Simulation summary

Formula; Symmetry; Method; Result; observed
La3CoSiS7; P63; HSE06 hybrid DFT; computed band-gap energy 1.60 eV; -
Mg2SiO4; Cmc21; GW (G0W0@r²SCAN); computed band-gap energy 8.33 eV; Mg2SiO4 (forsterite, Pnma): band gap 8.7 eV (300 K, normal-incidence specular reflectance)
Sm2Si2O7; P-1; r²SCAN shifted to the HSE06 gap; "n(0) 1.74; high-frequency relative permittivity 3.02; index of refraction n for 589 nm light 1.76; double refraction at long wavelengths 0.016; refractive-index anisotropy at 589 nm 0.017; V-number 61"; Sm2Si2O7 (phase not stated): refractive index 1.775 (at 589 nm, greatest principal value)
MgCdZn2O4; I-42m; GW (G0W0@r²SCAN); "computed direct band gap 2.87 eV; quasi-particle pole strength at the valence band top 0.75; QP renormalization factor Z_CBM 0.81; computed band gap in the presence of spin-orbit coupling 2.87 eV; computed lowest direct energy gap with spin–orbit effects 2.87 eV"; -